First-principles data

## tetragonal (P42/nmc) HfO₂:Mn with Mn at a cation-site fraction of 3.12% and compensating V_O at an O-site fraction of 1.56%, stress-free, one quasi-random Hf31MnO63 cell
HSE06 on r2SCAN+rVV10 geometries results
remark: not checked against measurements
calculated band gap (counting any defect levels): 4.47 eV

## oxygen-deficient m-Hf₀.₂₅Zr₀.₇₅O₂, S.G. P21/c, 4.69% of the oxygen sublattice vacant without charge compensation, stress-free, one quasi-random Zr24Hf8O61 cell
r2SCAN+rVV10 results
remark: not checked against measurements
calculated band gap (counting any defect levels): 1.00 eV

## manganese-doped ZrO₂ in the polar Pca2_1 phase, Mn on 9.38% of cation sites with compensating V_O on 4.69% of O sites, stress-free, one quasi-random Zr29Mn3O61 cell
HSE06 results
remark: not checked against measurements; a more distorted form of the stress-free polar phase is lower
calculated band gap (counting any defect levels): 3.64 eV

## polar orthorhombic (Pca21) HfO2 with Y on 6.25% of the cation sites, Ti on 3.12% of the cation sites and compensating vacancies on 1.56% of the O sites, stress-free, one quasi-random Hf29Y2TiO63 cell
r2SCAN results
remark: not checked against measurements
calculated band gap (counting any defect levels): 3.03 eV

## tetragonal (P42/nmc) HfO₂:Nd with Nd at a cation-site fraction of 6.25% and compensating V_O at an O-site fraction of 1.56%, clamped to the polar phase's (001) plane at -2% biaxial strain, in its own lowest orientation, one quasi-random Hf30Nd2O63 cell
HSE06 on r2SCAN+rVV10 geometries results
remark: not checked against measurements; the tetragonal cell is distorted, and is tetragonal only on average; 4f levels left out
calculated band gap (counting any defect levels): 5.94 eV

## HfO₂ (Pca2₁) doped with Ce at 12.5% of the cation sublattice, (111) film at +2% biaxial strain, one quasi-random Hf28Ce4O64 cell
HSE06 on r2SCAN+rVV10 geometries results
remark: not checked against measurements
calculated band gap (counting any defect levels): 3.75 eV

## a 4-layer stack of InSe in AbbA BccB AbbA BccB stacking, sites lettered from the bottom, anions in capitals
HSE06 on r2SCAN+rVV10 geometries results
remark: not checked against measurements
calculated band gap: 1.51 eV

## antipolar orthorhombic (Pbca) ZrO₂ doped with 6.25 cat.% La, charge-compensated by oxygen vacancies on 1.56% of the O sites, stress-free, one quasi-random Zr30La2O63 cell
HSE06 on r2SCAN+rVV10 geometries results
remark: not checked against measurements
calculated band gap (counting any defect levels): 5.00 eV

## magnesium-doped ZrO₂ in the polar Pca2_1 phase, Mg on 6.25% of cation sites with compensating V_O on 3.12% of O sites, (001) film at +2% biaxial strain, one quasi-random Zr30Mg2O62 cell
PBEsol results
remark: not checked against measurements
calculated band gap (counting any defect levels): 3.71 eV

## Y-doped zinc-blende Al₀.₇₅Sc₀.₂₅N (12.5% of cations replaced), stress-free, one quasi-random Al30Sc12Y6N48 cell
r2SCAN+rVV10 results
remark: the same calculation in HSE06 missed its lab check
calculated band gap (counting any defect levels): 2.94 eV

## perovskite polymorph of SrTiO₃, (110) film clamped to the lattice of SrVO3, space group Imm2
HSE06 on r2SCAN+rVV10 geometries results
remark: not checked against measurements
calculated band gap: 3.50 eV

## wurtzite-structure Al₀.₈₃Sc₀.₁₇N with 12.5% of its cation sites occupied by La, stress-free, one quasi-random Al34Sc8La6N48 cell
HSE06 on r2SCAN+rVV10 geometries results
remark: this method missed its lab check
calculated band gap (counting any defect levels): 3.46 eV

## layered hexagonal Ga₀.₇₅Sc₀.₂₅N alloyed with B (4.17% of the cation sublattice), flat layers imposed, stress-free, one quasi-random Ga34Sc12B2N48 cell
HSE06 on r2SCAN+rVV10 geometries results
remark: this method missed its lab check
calculated band gap (counting any defect levels): 2.81 eV

## monoclinic (P21/c) HfO2 with Er on 6.25% of the cation sites and compensating vacancies on 1.56% of the O sites, clamped to the polar phase's (001) plane at -2% biaxial strain, in its own lowest orientation, one quasi-random Hf30Er2O63 cell
PBEsol results
remark: not checked against measurements; 4f levels left out
calculated band gap (counting any defect levels): 3.73 eV

## tetragonal (P42/nmc) ZrO2 with Lu on 3.12% of the cation sites and Ta on 3.12% of the cation sites, stress-free, one quasi-random Zr30LuTaO64 cell
PBEsol results
remark: not checked against measurements
calculated band gap (counting any defect levels): 3.79 eV

## zinc blende GaN with O on 6.25% of the anion sites and compensating vacancies on 2.08% of the cation sites, stress-free, Ga47N45O3 cell
r2SCAN results
remark: the same calculation in HSE06 missed its lab check
calculated band gap (counting any defect levels): 1.55 eV

## polar orthorhombic (Pca21) ZrO2 with Ba on 6.25% of the cation sites and compensating vacancies on 3.12% of the O sites, stress-free, one quasi-random Zr30Ba2O62 cell, lowest unconstrained path found for polarization reversal in 32 formula units
HSE06 on r2SCAN+rVV10 geometries results
calculated band gap (at the transition state): 5.26 eV

## polar orthorhombic (Pca21) Hf0.5Zr0.5O2 with Sm on 12.5% of the cation sites and compensating vacancies on 3.12% of the O sites, stress-free, one quasi-random Hf14Zr14Sm4O62 cell
HSE06 results
remark: not checked against measurements; the polar phase is strongly distorted; 4f levels left out
calculated band gap (counting any defect levels): 5.40 eV

## 180° DW parallel to (112̄0) in R3c LiTaO₃, the Y wall, at -3% biaxial strain across the polar axis
r2SCAN+rVV10 results
remark: not checked against measurements
calculated band gap (of a single domain, on the supercell's k-mesh): 4.46 eV
calculated band gap (with the walls, on the supercell's k-mesh): 4.09 eV
valence band edge relative to a single domain's: 0.05 eV
conduction band edge relative to a single domain's: -0.32 eV

## scandium-doped HfO₂ in the polar Pca2_1 phase, Sc on 6.25% of cation sites with compensating V_O on 1.56% of O sites, (001) film at -2% biaxial strain, one quasi-random Hf30Sc2O63 cell
HSE06 on r2SCAN+rVV10 geometries results
remark: not checked against measurements
calculated band gap (counting any defect levels): 5.02 eV

## an SnS-type monolayer of SnSe, at -1% biaxial strain, relaxed from a polar start
r2SCAN results
remark: not checked against measurements
calculated band gap: 1.35 eV

## IrF₆ (Pnma)
RPBE//rev-vdW-DF2 results
remark: open d shells are described poorly without a U; on a k-mesh that can miss the band edges
calculated band gap: 1.00 eV

## cubic zinc-blende AlN with 16.7% of the cations substituted by Ca and 16.7% by Si, stress-free, one quasi-random Al32Ca8Si8N48 cell
HSE06 on r2SCAN+rVV10 geometries results
remark: this method missed its lab check
calculated band gap (counting any defect levels): 3.44 eV

## anatase TiO2 with 7 Sn for Ti in 8 formula units, one quasi-random cell, stress-free, space group P-42m
HSE06 on r2SCAN+rVV10 geometries results
remark: not checked against measurements
calculated band gap: 3.73 eV